First-principles data

Boltzmann equation in r2SCAN gives Ba₂W₃O₁₀ (space group C2/m) a relative coherence contribution to the lattice thermal conductivity at room temperature (BTE, r2SCAN) of 22.15 % and an average relative linewidth ⟨Γ/ω⟩ at room temperature from the r2SCAN phonon Boltzmann equation of 2.83 %.